First-principles data

crystal & system & method & greatest force pulling the O back [eV/Å] & rise of the O at the greatest force [Å] & angle of its flight from the normal (as the O comes clear) [degrees] & kinetic energy of its lateral motion (as the O comes clear) [eV] & kinetic energy of the slab (as the O comes clear) [eV] & largest displacement in the slab (as the O comes clear) [Å] \\
\hline
Ru(0001), with a quarter layer of O in hcp hollows (2×2) & recoil ejection of O from the surface, kick along the outward normal to the O atom, which has 3 O-Ru bonds to the surface and is outermost, 1.01 nm² cell at 0 K, one trajectory after a recoil of 6.322 eV & r2SCAN molecular dynamics & 4.71 & 0.89 & 2 & 0.00 & 0.17 & 0.14 \\
bare (001)-oriented monoclinic ZrO2, reconstructed & recoil ejection of O from the surface, 1.07 nm² slab at 0 K, O launched at 12.44 eV along the outward normal from 1.62 Å below the top atom, 3 bonds to substrate Zr, single run & r2SCAN molecular dynamics & 5.22 & 1.96 & 41 & 0.40 & 0.97 & 0.57 \\